MgGa2Te3Se [P1] by DFT-LDA => electron band mass 0.15 m0
CsRb3As4H4 [P1] by r²SCAN+D4 => electron band mass 0.44 m0
La2OTeS [Ima2, no. 46] by SCAN+rVV10 => electron band mass 0.44 m0
Cs2YScS4 [P-3m1, no. 164] by LDA (VWN) => electron band mass 0.58 m0